We ran optB88-vdW//rev-vdW-DF2 on Al(C2H5)(EtCp) adsorbed on Al/Ir-terminated IrAl(110) (remark: the same calculation in rev-vdW-DF2 missed its lab check) and found that its formation energy relative to Al(s), CH4(g) and H2(g) is 5.17 eV. We ran r2SCAN on the O-site F dopant in amorphous InGaZnO (In/Ga/Zn = 1/2/1) (original O-site coordination: Ga, Zn and In at 1.84, 1.92 and 2.10 Å, respectively) (remark: a learned potential made the glass; not checked against measurements; one site in one model; in a larger cell the conduction band may take its electrons) and found that its (+1/-1) thermodynamic transition level below the conduction band edge is -0.67 eV.